tetragonal Ag5Pt4 (I4/mmm), Ag_Pt⁰, simulation box of 27 atoms
functional: r2SCAN
mean density of states in a window of roughly ±0.4 eV centred on E_F: 0.516 states/eV per atom

cubic GaAl3Au4Zr4 (P-43m)
functional: r2SCAN
volume: 20.7 Å³ per atom

Ti5Te4 (I4/m), (110) surface, 7.1 Å film
functional: HSE06
mean density of states in a window of roughly ±0.2 eV centred on E_F: 0.449 states/eV per atom

trigonal Al2InP2Sb (P3m1), Si_P (next to 3 Al and 1 In), Si doping level: 25%
functional: SCAN
mean density of states in a window of roughly ±0.4 eV centred on E_F: 0.163 states/eV per atom

trigonal Bi2UO6 (P-3m1), Sb_Bi, 1 of 8 replaced
functional: HSE06
calculated widest DOS gap near the Fermi level E_F: 2.545 eV
calculated HOMO-LUMO energy gap ΔE_HL: 2.545 eV

hexagonal Sn3BaO4 (P-62c), Bi_Sn, 1 of 12 replaced
functional: PBEsol
remark: doubtful: the moment doesn't fit the electron count, so bands are partly filled on this k-mesh
total magnetization of the cell: 0.571 μ_B
largest single-site spin moment (m_max): 0.052 μ_B

Sc2Ge (P4/nmm), (001) surface, 7.4 Å film
functional: HSE03
calculated energy band gap: 0.00 eV

Ta3V5Mo4Os4 (P-43m)
functional: PBEsol
volume: 14.6 Å³ per atom

trigonal BiHgCsF6 (P312), V_F⁰, 27-atom simulation cell, with respect to the elemental phases
functional: PBEsol
E_form: 3.53 eV

tetragonal Sn4GaAg3Ba2 (P-4m2)
functional: r²SCAN+SOC
mean density of states in a window of roughly ±0.4 eV centred on E_F: 0.384 states/eV per atom

monoclinic ZnAgPd3(0 0 1) surface (C2/m), thickness t = 21.1 Å
functional: r²SCAN+SOC
WF: 4.40 eV

tetragonal MgCs2Br4(1 0 0) surface (I4/mmm), thickness t = 13.4 Å
functional: r²SCAN+SOC
electron affinity (EA): 1.72 eV